{"formula": "ordered Ba0.5Sr0.5Ge", "sg": "Pmc21", "case": "point defect La_{Ba}, sublattice concentration 1/8", "xc": "r²SCAN", "DOS within ~0.4 eV of EF [states/eV per atom]": 0.427}
{"formula": "ordered Cu2CdSi0.5Ge0.5Se2Te2", "sg": "P1", "xc": "r²SCAN", "E_f [eV atom⁻¹]": -0.33}